Simulation summary

Calculations on BeCs₂F₄ [Pnma] with r²SCAN yield a formation energy from the elements of -3.31 eV per atom.